First-principles data

Calculations on a surface O atom (bonded to Y, and to Ti of the adsorbate; 0.7 Å above the adsorbate-free surface's top heavy atom) beside the adsorbed product of the step O-H* + Ti(NMe2)4 → O-Ti(NMe2)3* + HNMe2 on hydroxylated bixbyite Y2O3(111), with 3.1 bridging OH per nm² (coverage 0.52 per nm²) with r2SCAN ΔSCF on r2SCAN+rVV10 geometries (remark: its lab check passed, but had no case like this; the product may have lower forms) yield a core-level O 1s binding energy (from the vacuum level of the adsorbate-free surface, calibrated to one measured line) of 534.08 eV, a core-level O 1s binding-energy shift (relative to the substrate's own line) of 1.19 eV, an initial-state part of the O 1s shift (relative to the substrate's own line) of 1.16 eV and a final-state (screening) part of the O 1s shift (relative to the substrate's own line) of 0.03 eV.
Calculations on a surface O atom (bonded to H and Si, and to Ti of the adsorbate; donating an H bond to O; 0.1 Å above the adsorbate-free surface's top heavy atom; one of 2 alike) beside intact adsorbed TiF4 on α-quartz SiO2(0001) with 9.7 geminal silanols per nm² (coverage 0.70 per nm²) with r2SCAN ΔSCF on r2SCAN+rVV10 geometries (remark: its lab check passed, but had no case like this) yield a core-level O 1s binding energy (from the vacuum level of the adsorbate-free surface, calibrated to one measured line) of 538.80 eV, a core-level O 1s binding-energy shift (relative to the substrate's own line) of 0.79 eV, an initial-state part of the O 1s shift (relative to the substrate's own line) of 0.48 eV and a final-state (screening) part of the O 1s shift (relative to the substrate's own line) of 0.31 eV.
Calculations on a surface O atom (bonded to Hf, and to Si of the adsorbate; accepting an H bond from O; level with the adsorbate-free surface's top heavy atom) beside the adsorbed product of the step O-H* + SiH3(NSi2H6) → O-SiH3* + disilazane on OH-terminated m-HfO2(-111) (terminal OH: 2.3 nm⁻², bridging OH: 2.3 nm⁻²) (surface coverage 0.76 nm⁻²) with HSE06 ΔSCF on r2SCAN+rVV10 geometries (remark: its lab check passed, but had no case like this; the product may have lower forms) yield a core-level O 1s binding energy (from the vacuum level of the adsorbate-free surface, calibrated to one measured line) of 535.33 eV and a core-level O 1s binding-energy shift (relative to the substrate's own line) of 0.14 eV.
With HSE06 ΔSCF on r2SCAN+rVV10 geometries, we obtain for a surface O atom (bonded to 3 Al; accepting an H bond from O; 2.3 Å below the adsorbate-free surface's top heavy atom) beside intact adsorbed acetic acid on hydroxylated α-Al2O3(0001) (5.1 terminal OH/nm², 5.1 bridging OH/nm²) (surface coverage 0.73 nm⁻²) (remark: a bond of the surface opens) a core-level O 1s binding energy (from the vacuum level of the adsorbate-free surface, calibrated to one measured line) of 536.37 eV and a core-level O 1s binding-energy shift (relative to the substrate's own line) of -0.11 eV.
With PBEsol ΔSCF on r2SCAN+rVV10 geometries, we obtain for an O atom (in C9H21O3Ti; bonded to C and Ti, and to Zn of the surface; one of 2 alike) of the adsorbed product of the step Ti(OiPr)4 → Ti(OiPr)3* + OiPr* on clean (10-10) surface of wurtzite ZnO (surface coverage 0.75 nm⁻²) (remark: its lab check passed, but had no case like this; the product may have lower forms) a core-level O 1s binding energy (from the vacuum level of the adsorbate-free surface, calibrated to one measured line) of 536.57 eV and a core-level O 1s binding-energy shift (relative to the substrate's own line) of 0.95 eV.
With r2SCAN ΔSCF on r2SCAN+rVV10 geometries, we obtain for an O atom (bonded to C; O-C 1.14 Å) of intact adsorbed Mo(CO)6 on bare hexagonal La2O3(0001) surface (surface coverage 0.83 nm⁻²) (remark: its lab check passed, but had no case like this; a bond of the surface opens; a little less sure, as it converged slowly) a core-level O 1s binding energy (from the vacuum level of the adsorbate-free surface, calibrated to one measured line) of 538.08 eV.
Calculations on a surface O atom (bonded to H and 3 Mg, and to C of the adsorbate; donating an H bond to O; 0.3 Å above the adsorbate-free surface's top heavy atom) beside intact adsorbed CF2 on MgO(111) (hydroxylated, bridging OH: 13.1 nm⁻²) (surface coverage 1.09 nm⁻²) with PBEsol ΔSCF on r2SCAN+rVV10 geometries (remark: its lab check passed, but had no case like this; at best metastable, as a reacted form is lower) yield a core-level O 1s binding energy (from the vacuum level of the adsorbate-free surface, calibrated to one measured line) of 536.03 eV and a core-level O 1s binding-energy shift (relative to the substrate's own line) of 3.66 eV.
With RPBE ΔSCF on r2SCAN+rVV10 geometries, we obtain for a surface O atom (bonded to 3 Mo, and to Hf of the adsorbate; 0.3 Å above the adsorbate-free surface's top heavy atom) beside reacted Hf(MeCp)2Me(OMe) (split into C13H17HfO (on Mo and O) and CH3 (on Mo)) on Mo(110) with half a monolayer of O adsorbed at three-fold hollows in a (2×1) pattern (surface coverage 0.55 nm⁻²) (remark: its lab check passed, but had no case like this; other products may be lower) a core-level O 1s binding energy (from the Fermi level, calibrated to one measured line) of 530.80 eV.
Calculations on a surface O atom (bonded to 3 Ru, and to Hf of the adsorbate; 0.1 Å above the adsorbate-free surface's top heavy atom) beside intact adsorbed Hf(NEt2)4 on Ru(0001), with a quarter layer of O in hcp hollows (2×2) (coverage 0.57 per nm²) with r2SCAN ΔSCF on r2SCAN+rVV10 geometries (remark: its lab check passed, but had no case like this) yield a core-level O 1s binding energy (from the Fermi level, calibrated to one measured line) of 530.39 eV.
With r2SCAN ΔSCF on r2SCAN+rVV10 geometries, we obtain for an O atom (in Cl2MoO2; bonded to Mo, and to Si of the surface) of reacted MoO2Cl2 (turned into Cl3MoO2 (with Cl from the slab, on Si)) on Si0.5Ge0.5(100)-(2×1) slab whose dimer atoms each carry one Cl (surface coverage 0.82 nm⁻²) (remark: its lab check passed, but had no case like this; one random arrangement of the alloy; other products may be lower; less sure, as electrons probably drifted into a level that the hole pulls down) a core-level O 1s binding energy (from the vacuum level of the adsorbate-free surface, calibrated to one measured line) of 536.74 eV.
Calculations on a surface O atom (bonded to H and Ga, and to Zr of the adsorbate; 0.2 Å below the adsorbate-free surface's top heavy atom; one of 2 alike) beside the adsorbed product of the step O-H* + ZrCl4 → O-ZrCl3* + HCl on hydroxylated β-Ga2O3(010) at a terminal OH coverage of 5.8 nm⁻² and a bridging OH coverage of 5.8 nm⁻² (surface coverage 0.73 nm⁻²) with r2SCAN ΔSCF on r2SCAN+rVV10 geometries (remark: its lab check passed, but had no case like this; the product may have lower forms) yield a core-level O 1s binding energy (from the vacuum level of the adsorbate-free surface, calibrated to one measured line) of 537.23 eV, a core-level O 1s binding-energy shift (relative to the substrate's own line) of 1.49 eV, an initial-state part of the O 1s shift (relative to the substrate's own line) of 0.70 eV and a final-state (screening) part of the O 1s shift (relative to the substrate's own line) of 0.79 eV.
With r2SCAN ΔSCF on r2SCAN+rVV10 geometries, we obtain for an O atom (bonded to C, and to Al of the surface; O-C 1.30 Å, O-surface Al 1.90 Å) of intact adsorbed CoCp(CO)2 on clean AlN(10-10) (surface coverage 1.08 nm⁻²) (remark: its lab check passed, but had no case like this) a core-level O 1s binding energy (from the vacuum level of the adsorbate-free surface, calibrated to one measured line) of 537.07 eV.
Calculations on an added O atom (bonded to 6 Ti at 2.16 to 2.21 Å; 4.2 Å into the electrode from the electrode's outer plane) at O on N's site (4.2 Å into the electrode from the electrode's outer plane) in a stack of amorphous Al2O3 film with TiN(001) top and bottom electrodes with LAK ΔSCF on r2SCAN geometries (remark: atoms' shifts narrowly missed their lab check; one small model of the interface; the stack has a lower, rebuilt form) yield a core-level O 1s binding energy (from the Fermi level, calibrated to one measured line) of 531.45 eV.
With PBEsol ΔSCF on r2SCAN+rVV10 geometries, we obtain for an O atom (bonded to H and C; donating an H bond to F) of intact adsorbed acetic acid on fluorinated anatase TiO2(101), with 5.2 terminal F and 5.2 bridging F per nm² (coverage 0.86 per nm²) (remark: its lab check passed, but had no case like this) a core-level O 1s binding energy (from the vacuum level of the adsorbate-free surface, calibrated to one measured line) of 540.46 eV and a core-level O 1s binding-energy shift (relative to the substrate's own line) of 3.21 eV.
With PBEsol ΔSCF on r2SCAN+rVV10 geometries, we obtain for a surface O atom (bonded to H and 2 Zr, and to Co of the adsorbate; donating an H bond to O; 0.3 Å below the adsorbate-free surface's top heavy atom) beside reacted dicobalt hexacarbonyl tert-butylacetylene (rearranged) on hydroxylated monoclinic ZrO2(-111), with 4.5 bridging OH per nm² (coverage 0.75 per nm²) (remark: its lab check passed, but had no case like this; other products may be lower) a core-level O 1s binding energy (from the vacuum level of the adsorbate-free surface, calibrated to one measured line) of 536.41 eV and a core-level O 1s binding-energy shift (relative to the substrate's own line) of 1.58 eV.